1. HfVO4 (Cmmm, #65), (100) surface plane, 13.1 Å thick film: DFT-PBE IP 6.3 eV
2. ordered Si0.5Ge2.5N4 (Pm, #6), substitutional oxygen on the nitrogen site (site 1 of 8), 1 out of 16: MACE-MPA-0+D3(BJ) (machine-learned potential) ΔE_sub -2.0 eV
3. Pb3S2Se (I4/mmm, #139), (110) surface plane, 6.0 Å thick film: DFT-PBEsol IP 4.4 eV
4. HgCdSTe (P3m1), (11-20) surface, 6.5 Å film: DFT-PBEsol EA 4.0 eV